First-principles data

Within PW91, ordered K₀.₅Na₀.₅LaSn₂O₆ (#25) (remark: doubtful: it includes the strain energy of another functional's geometry) is found to have an excess enthalpy over a mechanical mixture of Amm2 KLaSn₂O₆ and Amm2 NaLaSn₂O₆ of 0.419 meV/atom.